Computed values

ωB97M-V//ωB97X-D3(BJ) gives gaseous GeF3(NH2) (name: aminotrifluorogermane) a Ge 4s character of the excess-electron orbital in the relaxed anion of 32 %, a F 2p character of the excess-electron orbital in the relaxed anion of 27 %, a Ge 4p character of the excess-electron orbital in the relaxed anion of 27 %, a fraction of the excess-electron orbital not spanned by the occupied free-atom shells at the anion equilibrium geometry of 5 % and a r_rms (added-electron orbital, anion at its optimized geometry) of 1.7 angstrom.